Calculated properties

| Crystal | Space group | Method | Magnetic moment [μB per atom] |
|---|---|---|---|
| tetragonal CoRhZnTe | #115 | r2SCAN | 0.00 |